Simulation summary

When a Ta_Mo center (site 2 of 2) in Mo3Ir (P4_2/mmc) (under -1.2% of biaxial strain in the (001) plane, 1 in 24) is calculated with DFT (PBEsol), the electronic DOS in a window of about ±0.4 eV centered on the Fermi energy is 1.033 states/eV per atom.
We ran r2SCAN meta-GGA on a LiInSe2(010) slab (Pna2_1) (4.2 Å film) and found that its average distance from each atom to its closest neighbor is 2.484 Å, its vertical distance between the film's topmost and bottommost nuclei is 2.684 Å and its shortest interatomic distance is 2.448 Å.